| formula | system | method | remark | isotropic average Tr(A)/3 of the ⁶⁹Ga hyperfine tensor [MHz] | ⁶⁹Ga principal hyperfine coupling (smallest in magnitude) [MHz] | ⁶⁹Ga hyperfine coupling Ayy (intermediate-magnitude principal value) [MHz] | ⁶⁹Ga hyperfine principal value (largest in magnitude) [MHz] |
|---|---|---|---|---|---|---|---|
| Ga₂O₃ in the amorphous phase | Ga atom (neighbours O at 1.86, 1.91, 1.91 and 1.92 Å; nearest metal Ga at 2.82 Å; 1.78 Å from the defect) at an O vacancy with one H 2.9 Å away (charge 0; as H on metal; the missing O was bonded to 3 Ga; the metals nearest to the vacant site are Ga at 1.4 Å, Ga at 1.8 Å, Ga at 2.6 Å, Ga at 3.4 Å and Ga at 3.5 Å) | LAK on r²SCAN geometries | not checked against measurements; a learned potential made the glass; the isotropic part lacks core polarization; this form is never the stable one in HSE06 | 314 | 282 | 287 | 374 |